Simulation summary

Within PET-OMat-S (machine-learned potential), Cr₆AgSe₈ in R3̄ is found to have an elastic stiffness constant C44 of 36.56 GPa, an isotropic Poisson ratio (VRH) of 0.281, a polycrystalline longitudinal elastic wave velocity vl of 4.148 km/s, a polycrystalline transverse sound velocity of 2.291 km/s and a θD^el of 287.3 K.